{"compound": "ScTaGa", "space_group": "P4/nmm", "method": "TM", "formation energy [eV per atom]": -0.4}
{"compound": "HfRuNiAl", "space_group": "F-43m", "method": "PBEsol", "formation energy [eV per atom]": -0.6}
{"compound": "Zr3NiO", "space_group": "Cmcm", "method": "r2SCAN", "formation energy [eV per atom]": -1.4}
{"compound": "PbB2HfSe6", "space_group": "R-3", "method": "r2SCAN", "formation energy [eV per atom]": -0.6}
{"compound": "Na3Ag3Sb2", "space_group": "R-3m", "method": "HSE06", "remark": "doubtful: it includes the strain energy of another functional's geometry", "formation energy [eV per atom]": -0.3}
{"compound": "Ba2SrSO6", "space_group": "Fm-3m", "method": "optB88-vdW", "formation energy [eV per atom]": -2.5}
{"compound": "CsSnSb", "space_group": "P3m1", "method": "r2SCAN", "formation energy [eV per atom]": -0.4}
{"compound": "AlPS2TeSe", "space_group": "P1", "system": "1/1 SL", "method": "MS2", "remark": "doubtful: it includes the strain energy of another functional's geometry", "formation energy [eV per atom]": -0.4}